First-principles data

| Compound | Symmetry | System | Theory | Remark | Result |
|---|---|---|---|---|---|
| ordered Ba₀.₅Ca₀.₅AuAs | P-3m1, no. 164 | - | rev-vdW-DF2 | - | calculated ε(lowest unoccupied) − ε(highest occupied) 0.000 eV |
| Cu₈O₇ | I-4m2, no. 119 | - | r²SCAN | - | average DOS within approximately ±0.4 eV of the Fermi level 0.265 states/eV per atom; spin polarization near EF -41.88 %; maximum local spin moment 0.625 Bohr magnetons |
| NP-LaPdSn | - | lanthanum-site barium, on 1 of 8 sublattice sites | r²SCAN | - | average DOS within approximately ±0.4 eV of the Fermi level 0.659 states/eV per atom |
| TiNbCAs(11-20) surface | P-3m1, no. 164 | 4.9 Å slab | r2SCAN+D3(BJ)-ATM | - | vacuum work function 4.14 eV |
| ScMnCo₂C | P2/m, no. 10 | - | HISS | - | average DOS within approximately ±0.4 eV of the Fermi level 0.142 states/eV per atom; spin polarization near EF 44.57 %; maximum local spin moment 3.249 Bohr magnetons |
| Ba₂Pt₆SiAs | R-3m, no. 166 | - | rev-vdW-DF2 | - | average DOS within approximately ±0.2 eV of the Fermi level 0.404 states/eV per atom |
| Y3RuAu2 | P4/mmm | - | r²SCAN | - | atomic volume 21.8 Å^3/atom |
| NdAl₂Ge₂(11-20) surface | P-3m1, no. 164 | 6.3 Å slab | GGA-PBEsol | - | surface formation energy 1.02 J/m2 |
| PdAu2Sn2 | C2/c | (001) surface, 6.6 Å film | rev-vdW-DF2 | doubtful | average DOS within approximately ±0.2 eV of the Fermi level 0.386 states/eV per atom |
| RhPdAgIn(110) surface | F-43m, no. 216 | 4.5 Å slab | r²SCAN | - | nearest-neighbor distance averaged over all atoms 2.710 Å; distance between the top and bottom atomic planes of the slab 2.723 Å; shortest interatomic contact 2.688 Å |
| MgCdZnSe₂S | C2, no. 5 | - | PET-OMat-S (machine-learned potential) | - | GH 19.41 GPa; Young's modulus (Voigt–Reuss–Hill average) 51.64 GPa; maximum phonon frequency at Γ (simulation cell) 325.8 cm^-1; excess enthalpy over a mechanical mixture of Imm2 MgCdZnS₃ and Imm2 MgCdZnSe₃ 7.581 meV/atom; Poisson's ratio (Voigt–Reuss–Hill average) 0.331; longitudinal sound speed in the polycrystalline material 4.239 km s⁻¹ |
| Hf₂S (dihafnium sulfide) | P6₃/mmc, no. 194 | hafnium-site yttrium, on 1 of 16 sublattice sites | SG4 | - | energy of substitution 0.20 eV |
| ordered Sr₀.₂₅Ca₀.₇₅O₃ | C2, no. 5 | - | MACE-MPA-0 (machine-learned potential) | - | atomic volume 13.1 Å^3/atom |
| HfZr₂Cu(110) surface | P4/mmm, no. 123 | 11.1 Å slab | GGA-PBEsol | - | surface formation energy 1.86 J/m2 |
| SrCo₂Sb₂(101) surface | I4/mmm, no. 139 | 12.0 Å slab | r2SCAN+rVV10 | - | surface formation energy 1.00 J/m2 |
| SrMgZn₂Si₂(11-20) surface | P-3m1, no. 164 | 4.2 Å slab | GGA-PBEsol | - | surface formation energy 0.88 J/m2 |
| ordered Sn₀.₂₅Si₀.₂₅Ge₀.₅ | Pmm2, no. 25 | neutral missing germanium atom (site 3 of 6), 32-atom supercell | HSE | doubtful | cell spin magnetic moment 0.000 Bohr magnetons |
| ordered HgS₀.₅Se₀.₅ | P3m1, no. 156 | neutral sulfur antisite on the selenium site, 36-atom supercell | optB88-vdW | - | calculated ε(lowest unoccupied) − ε(highest occupied) 0.000 eV |
| CsCl-type TiRu | - | ruthenium-site magnesium, on 1 of 16 sublattice sites | vdW-DF3-opt1 | - | average DOS within approximately ±0.4 eV of the Fermi level 0.371 states/eV per atom |
| MnAlB(010) surface | C2/m, no. 12 | 8.7 Å slab | GGA-PBEsol | - | vacuum work function 4.53 eV |
| ordered Ba₃Mo₀.₅W₁.₅O₉ | R3, no. 146 | - | HSE | - | excess enthalpy over a mechanical mixture of R-3c Ba₃W₂O₉ and R-3c Ba₃Mo₂O₉ -0.658 meV/atom |
| KNa₂YBr₅Cl | P1, no. 1 | - | HSE | - | excess enthalpy over a mechanical mixture of R3 KNa₂YCl₆ and R3 KNa₂YBr₆ -1.252 meV/atom |
| ordered Mg₀.₁₂₅Zn₀.₈₇₅S₀.₆₂₅Se₀.₃₇₅ | Cm, no. 8 | neutral missing sulfur atom (site 5 of 5), 32-atom supercell | HSE | - | calculated width of the largest electronic gap close to EF 2.332 eV; calculated ε(lowest unoccupied) − ε(highest occupied) 2.332 eV |
| BaPd₂P₄ | I4/mmm, no. 139 | phosphorus-site sulfur, on 1 of 16 sublattice sites | PBEsol+DMFT | - | largest long-lived d-shell local moment in the paramagnetic state 0.023 Bohr magnetons; largest unscreened (instantaneous) d-shell local moment 0.723 Bohr magnetons |